Relaxed structures from a DFT study of Ga on P's site at the In core of the 30° Shockley partial in InP (F-43m)

They can include metastable forms and reference structures, such as a clean host or a free molecule. Learned potentials proposed many of the starting structures, and made any amorphous part.

The defect in the dipole's cell (GaIn288P287), relaxed in r2SCAN with forces of up to 0.15 eV/Å left:
576
Lattice="22.3452 -20.4671 0.9988 21.172 20.4671 -0.9253 0 0 16.707" pbc="T T T"
P 12.987 9.794 -0.409
P 17.961 6.442 -0.26
In 15.415 10.637 -0.271
In 29.918 10.642 -0.332
P 25.151 6.367 -0.197
In 27.557 7.212 -0.249
Ga 20.219 9.82 -0.212
P 27.525 9.77 -0.242
P 15.457 13.199 -0.25
In 25.08 14.004 -0.177
In 17.881 14.055 -0.176
P 22.675 13.105 -0.129
P 17.957 16.613 -0.076
P 25.121 16.568 -0.099
In 15.868 0.46 0.027
In 22.774 10.504 -0.028
In 20.385 17.466 -0.045
P 13.529 -0.467 0.137
In 27.997 -2.983 0.229
In 13.551 -3.025 0.294
P 32.973 -3.739 0.366
In 11.177 -6.564 0.492
In 32.945 -6.319 0.48
P 11.23 -4.047 0.5
P 8.738 -7.282 0.631
In 6.338 -3.018 0.746
In 35.413 -2.923 0.85
P 6.394 -0.452 0.878
In 4.062 0.465 0.999
P 42.963 -0.442 1.109
In 40.569 0.427 1.173
P 4.41 3 1.249
P 35.62 -0.391 1.284
In 6.861 3.832 1.306
P 6.923 6.388 1.418
In 35.927 3.89 1.524
P 9.982 -0.632 1.633
P 35.971 6.442 1.564
In 9.361 7.208 1.611
P 11.906 2.935 1.712
P 33.523 3.13 1.694
P 14.277 6.408 1.743
In 31.152 7.288 1.71
P 31.138 9.835 1.743
In 11.782 10.678 1.659
In 14.317 3.848 1.832
P 28.77 6.383 1.834
In 16.71 7.272 1.821
P 16.684 9.831 1.815
P 19.192 2.991 1.936
In 21.608 3.83 1.948
In 28.83 3.822 1.89
P 21.533 6.391 1.852
In 23.959 7.192 1.912
In 26.39 10.63 1.883
In 19.094 10.827 1.89
P 26.311 13.182 1.894
P 31.265 -0.453 1.978
P 26.432 2.964 1.952
P 24.015 9.744 2.013
P 19.054 13.342 1.982
In 21.509 14.056 1.951
P 21.571 16.613 2.042
In 23.979 17.472 2.012
P 24.178 -0.447 2.1
In 12.251 0.422 2.14
In 19.351 0.437 2.121
In 26.579 0.411 2.065
P 16.95 -0.417 2.177
P 19.532 -17.481 2.303
In 21.938 -16.62 2.255
P 22.007 -14.062 2.339
In 24.422 -13.212 2.342
In 21.994 -6.392 2.336
P 21.928 -3.837 2.257
In 17.104 -2.973 2.296
In 24.343 -2.997 2.263
In 33.508 0.662 2.333
In 17.202 -13.191 2.402
P 24.442 -10.653 2.371
P 17.202 -10.636 2.431
In 19.61 -9.792 2.377
In 26.862 -9.809 2.413
P 26.854 -7.25 2.38
P 19.582 -7.236 2.358
P 14.71 -3.84 2.409
P 29.232 -3.84 2.351
In 31.651 -2.95 2.391
In 14.753 -6.398 2.451
In 29.275 -6.396 2.454
In 9.966 -3.096 2.482
P 31.717 -10.685 2.556
In 12.38 -9.816 2.574
P 12.358 -7.264 2.616
P 34.159 -7.214 2.596
In 7.537 -6.431 2.727
In 36.593 -6.39 2.828
P 7.562 -3.88 2.785
In 7.827 0.428 2.805
P 36.655 -3.832 2.922
In 39.101 -2.999 3.023
P 2.978 -0.437 3.109
P 39.37 -0.45 3.242
In 0.588 0.434 3.169
In 36.979 0.38 3.354
P 8.141 2.929 3.377
P 37.1 2.964 3.576
In 10.598 3.731 3.738
P 10.596 6.315 3.717
In 34.777 7.272 3.67
In 32.382 3.988 3.81
P 32.349 6.517 3.802
In 13.015 7.224 3.814
P 13.003 9.796 3.761
P 17.896 6.39 3.929
In 27.571 7.23 3.927
In 20.31 7.255 3.934
In 15.43 10.652 3.887
In 29.957 10.66 3.857
P 15.442 13.216 3.937
P 15.533 2.982 3.959
P 22.822 2.971 4.046
P 30.039 2.966 3.965
In 17.96 3.833 4.01
In 25.23 3.808 4.04
P 25.172 6.36 3.996
P 20.278 9.816 3.959
P 27.568 9.786 3.965
In 22.699 10.635 4.024
P 22.714 13.196 4.03
In 25.124 14.049 3.996
In 30.124 0.386 4.105
In 17.842 14.111 4.074
P 25.192 16.612 4.072
P 17.928 16.655 4.143
In 20.364 17.47 4.141
P 27.734 -0.455 4.191
P 20.582 -0.433 4.196
In 15.664 0.436 4.229
In 22.978 0.418 4.176
P 23.133 -17.475 4.342
In 25.553 -16.614 4.344
In 20.72 -2.986 4.34
In 18.319 -16.627 4.401
P 25.63 -14.057 4.435
In 20.798 -13.209 4.433
P 23.205 -7.244 4.432
In 18.378 -6.391 4.449
P 18.318 -3.836 4.377
P 25.564 -3.85 4.37
In 27.983 -2.996 4.413
P 13.225 -0.427 4.366
P 18.39 -14.063 4.478
In 28.054 -13.211 4.498
P 20.811 -10.649 4.464
P 28.086 -10.649 4.512
In 16.004 -9.796 4.531
In 23.224 -9.801 4.455
P 15.975 -7.243 4.521
In 25.625 -6.405 4.456
P 32.989 -3.726 4.54
In 13.478 -2.979 4.476
P 13.605 -10.651 4.63
In 30.512 -9.795 4.623
P 30.529 -7.223 4.561
In 11.117 -6.354 4.678
In 32.948 -6.309 4.654
P 11.06 -3.762 4.693
P 8.737 -7.253 4.807
In 6.434 -2.999 4.916
In 35.455 -2.964 5.023
P 6.741 -0.439 5.001
In 4.296 0.428 5.144
In 33.596 0.655 5.133
P 42.884 -0.438 5.301
In 40.492 0.43 5.379
P 4.449 2.983 5.416
P 35.843 -0.466 5.488
In 6.887 3.816 5.462
P 6.938 6.378 5.579
In 35.953 3.901 5.68
P 35.981 6.449 5.746
In 9.369 7.209 5.775
In 11.789 10.68 5.828
P 11.844 2.891 5.92
P 33.568 3.105 5.865
P 14.234 6.368 5.93
In 31.148 7.297 5.911
P 31.146 9.841 5.938
In 14.277 3.803 6.022
In 28.821 3.827 6.034
P 21.526 6.388 6.032
P 28.768 6.386 6.01
In 16.662 7.227 6.006
P 16.648 9.788 5.981
In 26.316 10.619 6.039
P 19.193 2.983 6.111
P 26.427 2.96 6.132
In 21.605 3.831 6.119
In 23.942 7.219 6.067
P 23.909 9.774 6.099
In 19.071 10.638 6.055
P 19.087 13.198 6.11
P 26.3 13.174 6.075
In 21.505 14.047 6.123
P 31.472 -0.382 6.179
P 21.572 16.605 6.208
In 23.983 17.476 6.168
P 16.97 -0.431 6.274
P 24.15 -0.449 6.288
In 19.364 0.432 6.258
In 26.543 0.407 6.268
In 21.923 -16.617 6.435
P 21.924 -3.839 6.443
In 24.338 -2.999 6.443
P 19.513 -17.478 6.481
P 22.001 -14.058 6.516
In 24.414 -13.202 6.52
P 24.441 -10.644 6.546
P 19.58 -7.235 6.542
In 21.992 -6.394 6.518
P 14.71 -3.852 6.535
P 29.258 -3.818 6.522
In 17.102 -2.983 6.452
In 17.21 -13.187 6.58
P 17.205 -10.632 6.616
In 19.612 -9.791 6.559
In 26.862 -9.801 6.59
P 26.864 -7.241 6.554
In 14.759 -6.408 6.609
In 29.286 -6.379 6.629
In 31.679 -2.906 6.566
In 12.104 0.407 6.562
P 31.724 -10.684 6.726
In 12.388 -9.821 6.717
P 12.361 -7.272 6.706
P 34.149 -7.214 6.774
In 7.527 -6.452 6.917
In 9.927 -3.1 6.922
In 36.579 -6.393 7.023
P 7.529 -3.904 7.006
P 36.639 -3.835 7.134
In 39.07 -2.963 7.234
P 3.007 -0.428 7.197
In 7.682 0.446 7.235
In 0.611 0.437 7.289
P 39.307 -0.418 7.477
In 36.913 0.467 7.612
P 8.091 2.965 7.58
P 9.934 -0.627 7.745
P 37.098 3.019 7.767
In 34.768 7.283 7.848
In 10.562 3.747 7.936
P 10.575 6.325 7.898
P 12.997 9.795 7.934
In 32.371 3.902 7.957
P 32.362 6.457 7.968
In 12.995 7.223 7.996
In 29.908 10.642 8.029
P 15.556 2.979 8.132
P 30.007 2.997 8.13
P 17.895 6.394 8.107
In 20.317 7.229 8.122
In 27.553 7.216 8.102
P 20.282 9.783 8.143
P 27.513 9.772 8.121
In 15.426 10.637 8.058
P 15.459 13.199 8.104
In 30.182 0.45 8.21
P 22.814 2.966 8.218
In 17.969 3.842 8.182
In 25.222 3.814 8.213
P 25.147 6.37 8.157
In 22.697 10.624 8.186
P 22.694 13.182 8.209
In 17.883 14.048 8.2
In 25.1 14.031 8.171
P 27.79 -0.443 8.337
P 17.96 16.606 8.288
P 25.128 16.587 8.251
In 20.385 17.469 8.313
P 20.535 -0.432 8.382
In 15.86 0.446 8.38
In 22.941 0.412 8.359
P 23.139 -17.474 8.508
In 25.562 -16.616 8.503
P 25.579 -3.847 8.54
In 20.702 -2.984 8.517
P 13.523 -0.478 8.491
In 18.331 -16.617 8.588
P 25.633 -14.06 8.599
In 20.802 -13.206 8.614
P 20.818 -10.647 8.642
In 23.23 -9.8 8.635
P 23.213 -7.243 8.609
In 18.363 -6.387 8.628
In 25.633 -6.402 8.63
P 18.294 -3.83 8.556
In 13.548 -3.033 8.648
In 27.998 -2.986 8.582
P 18.395 -14.057 8.659
In 28.061 -13.225 8.663
P 28.082 -10.66 8.683
In 15.991 -9.792 8.712
P 15.955 -7.235 8.704
P 30.521 -7.229 8.738
P 32.97 -3.737 8.72
P 13.583 -10.627 8.813
In 30.503 -9.802 8.79
In 11.176 -6.567 8.845
In 32.938 -6.316 8.832
P 11.226 -4.051 8.853
P 8.736 -7.283 8.986
In 6.344 -3.009 9.1
In 35.408 -2.919 9.205
P 6.394 -0.445 9.23
In 4.06 0.465 9.356
P 42.963 -0.44 9.465
In 40.57 0.431 9.536
P 35.619 -0.388 9.64
P 4.407 3 9.604
In 6.858 3.83 9.66
P 6.919 6.386 9.771
In 35.928 3.89 9.88
P 35.973 6.441 9.92
P 9.976 -0.638 9.988
P 33.524 3.129 10.049
In 9.356 7.205 9.961
In 11.761 10.678 9.989
P 11.892 2.922 10.066
P 14.24 6.385 10.103
In 31.154 7.286 10.061
P 31.133 9.832 10.098
In 14.302 3.828 10.188
In 28.833 3.821 10.24
P 21.528 6.37 10.213
P 28.774 6.381 10.179
In 16.665 7.232 10.187
In 23.939 7.219 10.243
P 16.638 9.789 10.157
In 19.062 10.628 10.226
In 26.302 10.619 10.216
P 26.3 13.177 10.246
P 31.265 -0.454 10.333
P 19.184 2.975 10.29
P 26.436 2.96 10.3
In 21.599 3.816 10.296
P 23.891 9.775 10.28
P 19.083 13.187 10.288
In 21.499 14.036 10.308
P 24.183 -0.459 10.436
In 26.58 0.407 10.416
P 21.562 16.595 10.398
In 23.973 17.46 10.367
P 16.946 -0.426 10.531
In 12.245 0.411 10.494
In 19.348 0.426 10.476
In 21.939 -16.62 10.612
P 21.927 -3.84 10.61
In 17.101 -2.979 10.649
In 24.345 -3.006 10.61
P 19.532 -17.477 10.66
P 22.008 -14.062 10.693
In 24.423 -13.213 10.696
P 24.443 -10.654 10.725
In 19.612 -9.793 10.732
P 26.853 -7.252 10.733
P 19.582 -7.237 10.712
In 21.994 -6.394 10.69
P 29.231 -3.842 10.705
In 31.649 -2.951 10.746
In 33.508 0.663 10.69
In 17.203 -13.192 10.757
P 17.205 -10.637 10.787
In 26.863 -9.811 10.766
In 14.751 -6.403 10.805
In 29.274 -6.399 10.808
P 14.707 -3.846 10.762
In 9.96 -3.104 10.835
P 31.702 -10.687 10.899
In 12.376 -9.817 10.93
P 34.152 -7.214 10.945
P 12.355 -7.267 10.971
In 7.527 -6.439 11.082
P 7.557 -3.887 11.138
In 36.586 -6.388 11.175
In 7.823 0.426 11.161
P 36.653 -3.83 11.274
In 39.103 -3.008 11.383
P 2.975 -0.446 11.463
In 0.586 0.427 11.529
P 39.372 -0.459 11.602
In 36.981 0.376 11.71
P 8.133 2.925 11.732
P 37.101 2.961 11.931
In 34.776 7.271 12.025
In 10.589 3.723 12.093
P 10.578 6.306 12.073
P 12.945 9.783 12.094
In 32.381 3.987 12.164
P 32.348 6.516 12.156
In 12.994 7.211 12.173
In 15.35 10.648 12.191
In 29.924 10.657 12.198
P 15.526 2.971 12.313
P 30.039 2.966 12.318
P 17.884 6.374 12.286
P 25.175 6.367 12.313
In 20.305 7.222 12.285
In 27.573 7.23 12.267
P 20.25 9.776 12.325
P 27.523 9.786 12.29
P 15.438 13.206 12.274
In 25.114 14.039 12.349
P 22.836 2.93 12.368
In 17.955 3.819 12.363
In 25.228 3.811 12.38
In 22.67 10.619 12.377
P 22.704 13.179 12.388
In 17.87 14.031 12.381
P 25.186 16.603 12.427
P 27.733 -0.456 12.544
In 22.986 0.387 12.516
In 30.122 0.386 12.459
P 17.939 16.593 12.479
In 20.364 17.445 12.502
P 20.582 -0.441 12.551
In 15.66 0.427 12.581
P 23.131 -17.481 12.698
In 25.551 -16.618 12.701
P 25.563 -3.852 12.723
P 18.315 -3.84 12.731
In 20.718 -2.992 12.694
P 13.221 -0.435 12.719
In 18.319 -16.626 12.758
P 18.391 -14.063 12.833
P 25.628 -14.06 12.79
In 20.798 -13.21 12.787
P 20.813 -10.649 12.819
In 23.226 -9.802 12.81
P 23.206 -7.245 12.786
In 18.376 -6.394 12.803
In 25.626 -6.406 12.811
In 13.473 -2.986 12.829
In 27.982 -2.998 12.767
In 28.052 -13.213 12.853
P 28.085 -10.651 12.867
In 16.003 -9.798 12.885
P 15.974 -7.246 12.876
P 30.528 -7.225 12.916
P 32.986 -3.729 12.894
P 13.604 -10.653 12.984
In 30.511 -9.797 12.977
In 11.109 -6.359 13.032
In 32.946 -6.312 13.007
P 11.055 -3.767 13.047
P 8.727 -7.258 13.162
In 6.428 -3.006 13.269
In 35.452 -2.967 13.376
P 6.738 -0.446 13.356
In 4.291 0.418 13.5
In 33.593 0.655 13.489
P 42.884 -0.458 13.659
In 40.497 0.427 13.733
P 35.839 -0.469 13.841
P 4.445 2.974 13.771
In 6.883 3.812 13.819
P 6.932 6.374 13.936
In 35.954 3.897 14.036
P 35.98 6.446 14.101
In 9.362 7.205 14.133
P 33.567 3.106 14.221
In 11.782 10.677 14.186
P 11.838 2.883 14.274
P 21.597 6.28 14.295
P 14.22 6.352 14.286
In 31.143 7.296 14.262
P 16.491 9.762 14.286
P 31.132 9.84 14.275
In 14.269 3.793 14.376
In 28.819 3.829 14.384
P 28.762 6.389 14.358
In 16.647 7.21 14.363
In 23.973 7.21 14.399
In 18.89 10.534 14.388
In 26.303 10.607 14.39
P 26.287 13.162 14.431
P 31.469 -0.383 14.534
P 19.192 2.972 14.463
P 26.423 2.963 14.477
In 21.627 3.743 14.451
P 23.887 9.763 14.463
P 19.069 13.132 14.457
In 21.486 13.99 14.491
In 23.973 17.457 14.527
P 24.15 -0.453 14.643
P 16.965 -0.435 14.628
In 19.36 0.421 14.612
In 26.54 0.41 14.618
P 21.567 16.562 14.569
P 19.516 -17.481 14.835
In 21.925 -16.617 14.789
P 21.924 -3.84 14.797
In 17.099 -2.987 14.806
In 24.339 -3.002 14.798
P 22.001 -14.059 14.871
In 17.209 -13.187 14.934
In 24.415 -13.202 14.874
P 24.444 -10.644 14.901
In 19.611 -9.792 14.912
In 26.865 -9.8 14.947
P 19.58 -7.236 14.896
P 26.864 -7.24 14.91
In 21.992 -6.395 14.872
P 14.707 -3.854 14.889
P 29.258 -3.818 14.878
In 31.679 -2.907 14.921
In 12.102 0.402 14.914
P 17.204 -10.633 14.97
In 14.756 -6.41 14.962
In 29.288 -6.38 14.984
P 31.718 -10.688 15.083
In 12.378 -9.823 15.063
P 12.358 -7.274 15.058
P 34.152 -7.217 15.125
In 7.517 -6.458 15.273
In 9.923 -3.105 15.277
In 36.586 -6.4 15.37
P 7.524 -3.911 15.36
P 36.641 -3.842 15.482
In 39.078 -2.984 15.564
P 3.004 -0.444 15.553
In 0.612 0.431 15.641
In 7.681 0.442 15.588
P 39.308 -0.434 15.82
P 8.092 2.962 15.935
In 36.916 0.459 15.962
P 9.934 -0.63 16.097
P 37.101 3.013 16.12
In 34.764 7.283 16.2
In 10.563 3.747 16.291
In 32.367 3.904 16.311
P 10.576 6.325 16.254
P 32.356 6.459 16.322
In 20.461 7.189 16.338
In 12.998 7.223 16.354
P 15.574 2.999 16.484
P 30.001 3 16.483
In 17.992 3.872 16.532
In 30.178 0.452 16.563
P 22.82 2.957 16.582
In 25.227 3.813 16.564
P 20.536 -0.431 16.737
P 27.786 -0.438 16.691
In 22.945 0.405 16.72
P 23.141 -17.479 16.861
In 18.332 -16.618 16.941
In 25.562 -16.617 16.857
P 18.294 -3.83 16.91
P 25.577 -3.842 16.899
In 20.702 -2.984 16.872
P 18.394 -14.057 17.012
P 25.632 -14.06 16.954
In 20.801 -13.205 16.967
In 28.06 -13.224 17.019
P 28.086 -10.659 17.041
P 20.818 -10.647 16.996
In 23.23 -9.799 16.989
P 23.214 -7.242 16.963
In 18.362 -6.387 16.982
In 25.633 -6.398 16.986
In 15.986 -9.792 17.063
P 15.954 -7.234 17.057
P 30.525 -7.229 17.093
P 13.577 -10.626 17.16
In 30.51 -9.802 17.152
